EuFe2Cl8 (space group P2/c)
functional: r²SCAN+U+rVV10
maximum sphere-projected spin moment: 6.65 μ_B
energy change from the most favourable altermagnetic order to the most favourable competing order: -13 meV per magnetic atom